- magnesium zinc oxide (MgZnO2) in P3m1, phosphorus at the oxygen position (P_O) (next to 3 Mg and 1 Zn), site fraction 1/18: DFT (r2SCAN) net spin moment of the cell 1 μB, largest spin moment on one atom 0.316 μB
- sodium molybdenum selenide (NaMo3Se3) in P6_3/m, calcium at the sodium position (Ca_Na), site fraction 1/4: PET-OMAD-S+D3(BJ) (machine-learned potential) substitution energy -1.43 eV
- zinc gallium sulfide (ZnGa2S4), two-dimensional structure: DFT (PBEsol) electron affinity 4.04 eV
- VNbS4 in P-6m2, Ru substituting for Nb, 1 in 4: DFT (LDA) density of states within about 0.4 eV of the Fermi level 0.447 states/eV per atom, spin polarisation near the Fermi level -12.28 %, net spin moment of the cell 2.779 μB, largest spin moment on one atom 0.602 μB
- tungsten rhenium molybdenum sulfide (WReMoS6), two-dimensional structure: DFT (PBE) mean distance to the nearest neighbour 2.406 Å, height between the outermost atoms 3.118 Å, lattice constant a 5.526 Å, mean distance from Mo to its 6 nearest neighbours 2.421 Å, mean distance from Re to its 6 nearest neighbours 2.402 Å
- GeSe2(110) slab in I-42d, 10.7 Å thick film: PET-MAD-S 1.6 (machine-learned potential) surface energy 0.48 J/m²
- Si2CGe in Pm, neutral Ge vacancy (site 2 of 2), 32-atom cell: DFT (r2SCAN) density of states within about 0.4 eV of the Fermi level 0.177 states/eV per atom
- lithium rhodium arsenide (LiRh2As) in Fm-3m: SevenNet-0 (machine-learned potential) volume 13.1 Å³ per atom